According to WC, Cu2GeSe3 [Imm2] (on the lattice of Cu2GeS3) has a density of states within about 0.2 eV of the Fermi level of 0.094 states/eV per atom.
According to DFT (PBEsol), WNi4Al3 [I4/mmm, no. 139] has a density of states within about 0.2 eV of the Fermi level of 0.525 states/eV per atom, a shear modulus (Hill average) of 59.28 GPa, a Young's modulus (Hill average) of 160.9 GPa, an elastic constant C11 of 332.4 GPa, an elastic constant C12 of 62.05 GPa and an elastic constant C13 of 161.4 GPa.
At the DFT (PBEsol) level, Ti2Ru4NiAl3 [P4mm, no. 99] shows a density of states within about 0.2 eV of the Fermi level of 0.468 states/eV per atom, a shear modulus (Hill average) of 105.4 GPa, a Young's modulus (Hill average) of 271.4 GPa, an elastic constant C11 of 364.0 GPa, an elastic constant C12 of 139.0 GPa and an elastic constant C13 of 135.2 GPa.
According to DFT-LDA, L21 MnCo2Sn (+3% biaxial strain in the (001) plane) has a density of states within about 0.2 eV of the Fermi level of 0.411 states/eV per atom, a mean Fermi velocity of 4.343 10⁵ m/s, a spin polarisation near the Fermi level of 47.67 %, a largest spin moment on one atom of 3.019 μB, an energy relative to the unstrained cell of 16.27 meV/atom and a mean in-plane stress, positive in tension of 7.159 GPa. As measured, unstrained MnCo2Sn (L2_1, Fm-3m) has an ordered moment of 4 μB (for Mn).